We ran GGA-PBE on AlAg2Co (No. 156) (antiferromagnetic order between adjacent (10-10) planes) and found that its density is 8.168 g/cm³ and its avg. NN distance r_NN is 2.594 Å.
We ran r2SCAN meta-GGA on W3Mo5N8 (Pmm2) (Pmm2 order with 56% unlike pairs) and found that its density is 11.84 g/cm³, its avg. NN distance r_NN is 2.153 Å, its a-axis length is 2.838 Å, its b is 11.47 Å and its cell length c is 4.929 Å.